{"compound": "Si(100)-(2×1), with one F on each dimer atom", "system": "etch step (*Si)2(*SiF)SiF + Br(g) → (*Si)2SiBrF + *SiF• (Br• breaking the Si-Si dimer bond), 1.18 nm² cell", "method": "r2SCAN+rVV10", "Si-Br distance of the newly formed bond in the product [Å]": 2.23}
{"compound": "(100)-oriented Si0.5Ge0.5 with every surface dimer passivated as Si–OH and Ge–H, on alternate sides of the dimer row", "system": "etch step (*Ge)2(*GeH)Si(OH) + HBr(g) → (*Ge)2SiBr(OH) + *GeH2 (HBr breaking the Si-Ge dimer bond), reacting Si: initial d(Si-O) = 1.66 Å, d(Si-Ge) = 2.39, 2.39, 2.46 Å, 2.46 Å bond broken, 1.22 nm² supercell", "method": "r2SCAN+rVV10", "remark": "one random arrangement of the alloy", "product Si-Br bond length (new bond) [Å]": 2.25, "product Ge-H bond length (new bond) [Å]": 1.53}